We ran hybrid DFT (HSE06) on the neutral S vacancy (site 4 of 4) in Pb$_{4}$Sn$_{3}$S$_{4}$Se$_{3}$ (Cm) (42-atom cell) (remark: doubtful: the cells may differ in a second way, such as a distortion that only some of them made, so their differences needn't come from the stated change) and found that its theoretical largest energy gap near the Fermi level is 0.234 eV and its theoretical HOMO-LUMO gap is 0.234 eV.